Relaxed structures from a DFT study of these cases:
- bulk wurtzite Al0.67Sc0.33N; ordered alloy with zigzag chains of the rarer cation, stress-free
- bulk rock-salt TiN; stress-free
- a shorted capacitor of wurtzite Al0.67Sc0.33N (0001) between Ti-ended TiN(111) electrodes; 8 cation planes thick, ordered alloy with zigzag chains of the rarer cation, rock-salt TiN strained to fit the film, abrupt single-domain model

They can include metastable forms, forms that only their symmetry keeps from distorting, and reference structures, such as a clean host or a free molecule. Many lattices were held, and may come from another functional. Learned potentials proposed many of the starting structures, and made any amorphous part.

A periodic stack of film and electrode (16 Al, 33 N, 3 O, 8 Sc and 16 Ti atoms), relaxed in r2SCAN+rVV10 with its third lattice vector free:
76
Lattice="5.6364 0 0 -2.8182 4.9051 0 -0.7705 1.9734 29.9732" pbc="T T T"
N 3.001 1.799 1.778
N 0.185 3.012 1.779
N 2.712 4.858 2.132
Sc -0.795 4.858 2.219
Al -0.893 1.648 2.455
Al 1.925 3.162 2.456
N 4.661 1.758 4.317
N 1.843 3.055 4.317
N -0.709 4.859 4.454
Sc 2.833 4.859 4.727
Al 2.889 1.622 4.904
Al 0.072 3.192 4.903
N 2.96 1.73 6.782
N 0.142 3.084 6.781
N 2.735 4.86 6.946
Sc -0.824 4.86 7.272
Al 4.744 1.629 7.35
Al 1.926 3.185 7.352
N 4.666 1.735 9.236
N 1.848 3.081 9.24
N -0.741 4.861 9.458
Sc 2.803 4.862 9.737
Al 2.891 1.642 9.829
Al 0.071 3.174 9.829
N 2.972 1.744 11.713
N 0.15 3.07 11.712
N 2.728 4.862 11.921
Sc -0.809 4.86 12.177
Al 4.743 1.638 12.314
Al 1.924 3.178 12.301
N 4.668 1.738 14.204
N 1.848 3.072 14.18
N -0.714 4.854 14.36
Sc 2.824 4.849 14.663
Al 2.885 1.632 14.757
Al 0.075 3.182 14.756
O 2.863 1.785 16.549
O 0.186 3.053 16.572
O 2.716 4.809 16.722
Sc -0.783 4.939 17.38
Al 1.924 3.026 17.567
Al -0.397 1.55 17.712
Ti 1.033 1.896 19.945
Ti 3.81 1.924 19.998
Ti 2.431 4.38 19.985
Ti -0.379 4.342 20.072
N -0.394 2.704 21.188
N 2.419 2.744 21.194
N -1.797 5.179 21.196
N 1.021 5.186 21.203
Ti 1.016 3.539 22.434
Ti 3.833 3.546 22.445
Ti -0.399 6.007 22.436
Ti 2.429 6.001 22.435
N 1.015 1.912 23.722
N 3.834 1.91 23.734
N -0.395 4.364 23.727
N 2.422 4.36 23.734
Ti -0.387 2.725 25.025
Ti 2.415 2.718 25.024
Ti -1.802 5.189 25.021
Ti 1.009 5.177 25.009
N 3.824 3.547 26.23
N 2.422 6.028 26.25
N 1.031 3.54 26.277
N -0.408 5.986 26.268
Ti 3.819 1.917 27.43
Ti -0.402 4.337 27.435
Ti 2.435 4.427 27.439
Ti 1.024 1.912 27.511
N 3.812 3.699 29.099
N 0.989 5.045 29.074
N -1.577 6.828 29.768
Al 2.06 3.589 29.897
Al -0.765 5.156 29.899
Sc 1.985 6.828 29.917

A periodic stack of film and electrode (16 Al, 33 N, 3 O, 8 Sc and 16 Ti atoms), relaxed in r2SCAN+rVV10 with its third lattice vector free:
76
Lattice="5.6364 0 0 -2.8182 4.9051 0 -0.7567 -0.1822 30.0801" pbc="T T T"
O 2.048 0.101 0.037
N 2.948 1.85 1.787
N 0.056 3.105 1.82
N 5.455 0.001 1.984
Sc 1.941 0.039 2.31
Al 1.844 3.229 2.435
Al -0.956 1.683 2.456
N -1.035 1.766 4.326
N 1.778 3.108 4.303
N 2.018 -0.004 4.482
Sc -0.068 -0.014 4.842
Al 2.82 1.669 4.93
Al 0.001 3.22 4.922
N 2.895 1.775 6.804
N 0.079 3.118 6.8
N -0.154 -0.008 6.983
Sc 1.934 -0.007 7.336
Al -0.961 1.672 7.411
Al 1.856 3.219 7.417
N -1.036 1.772 9.288
N 1.782 3.12 9.291
N 2.011 -0.006 9.477
Sc -0.075 -0.006 9.835
Al 2.821 1.674 9.899
Al 0.002 3.218 9.9
N 2.897 1.776 11.772
N 0.078 3.12 11.772
N -0.152 -0.004 11.987
Sc 1.945 -0.004 12.323
Al -0.966 1.687 12.393
Al 1.852 3.211 12.393
N -1.049 1.796 14.264
N 1.768 3.106 14.264
N 2.026 -0.002 14.476
Sc -0.085 -0.001 14.759
Al 2.82 1.686 14.897
Al 0.002 3.217 14.899
N 2.893 1.81 16.78
N 0.075 3.1 16.785
N -0.219 0.004 16.853
Sc 1.886 0.004 17.326
Al -0.965 1.653 17.378
Al 1.856 3.258 17.375
Ti 4.766 0.005 19.884
Ti 3.299 2.445 19.94
Ti 0.491 2.489 19.933
Ti 1.914 0.012 20.106
N 0.489 0.844 21.162
N 3.343 0.829 21.164
N -0.919 3.265 21.17
N 1.908 3.285 21.154
Ti -0.908 1.648 22.401
Ti 1.91 1.657 22.411
Ti -2.329 4.1 22.405
Ti 0.508 4.097 22.405
N 1.909 0.017 23.694
N 4.728 0.013 23.705
N 0.499 2.468 23.701
N 3.317 2.469 23.698
Ti 0.512 0.832 24.98
Ti 3.313 0.833 24.981
Ti -0.913 3.287 24.992
Ti 1.914 3.271 24.991
N 1.919 1.649 26.233
N -0.893 1.693 26.219
N -2.315 4.081 26.218
N 0.472 4.08 26.239
Ti 4.718 0.063 27.251
Ti 1.866 0.032 27.476
Ti 3.344 2.44 27.522
Ti 0.548 2.459 27.521
O 3.41 0.446 28.759
O 0.774 2.777 29.628
Sc 2.08 4.437 29.927
Al 2.116 1.541 29.976
Al -0.953 3.09 30.017
